DFT results

crystal, space group, case, method, remark, result
Al₂MgO₄ spinel, Fd-3m, "point defect Mnᵢ, growth conditions chosen to minimise the dopant's formation energy, Mn chemical potential 0 eV referenced to the element", r2SCAN with HSE06 band edges, a lower state may be missing; not checked against measurements, formation energy with Fermi level at valence band top (charge +2) -3.66 eV; formation energy with Fermi level at valence band top (charge +1) 1.85 eV; formation energy with Fermi level at valence band top (charge 0) 8.18 eV; formation energy with Fermi level at valence band top (charge -2) 23.23 eV; formation energy with Fermi level in mid gap 3.52 eV
Al₇ScN₈, Cm, "point defect Er(Sc), chemically ordered alloy, μ − μ_element = 0 eV for Er and 0 eV for Sc", r2SCAN with HSE06 band edges, the guest's 4f shell is frozen; not checked against measurements, formation energy with Fermi level at valence band top (charge 0) 1.29 eV; formation energy with Fermi level at valence band top (charge -1) 6.87 eV; formation energy with Fermi level at valence band top (charge -2) 12.71 eV; formation energy with Fermi level in mid gap 1.29 eV
MgZnO2, Pmc21, "Si on O's site, an ordered alloy, on the 2a site with 2 Mg + 2 Zn neighbours at a mean 1.98 Å, in the growth that favours it most, with chemical potentials relative to the elements of -3.1 eV for Si and -3.28 eV for O", r2SCAN with HSE06 band edges, an unsure finite-size correction; the host itself is unstable; the chemical potentials are unsure; not checked against measurements, formation energy with Fermi level at valence band top (charge +6) -6.79 eV
YAG (Al₅Y₃O₁₂), Ia-3d, "point defect Rh(Al), substitutional 16a site bonded to 6 O, mean bond length at the site 1.92 Å, chemical-potential limit that minimises the formation energy, μ_Rh − μ_Rh(elemental) = -0.43 eV, μ_Al − μ_Al(elemental) = -6.49 eV", r2SCAN with HSE06 band edges, not checked against measurements, formation energy with Fermi level at valence band top (charge +2) -2.79 eV; formation energy with Fermi level at valence band top (charge +1) -1.74 eV; formation energy with Fermi level at valence band top (charge 0) 0.35 eV; formation energy with Fermi level at valence band top (charge -1) 5.41 eV; formation energy with Fermi level at valence band top (charge -2) 10.92 eV; formation energy with Fermi level in mid gap 0.35 eV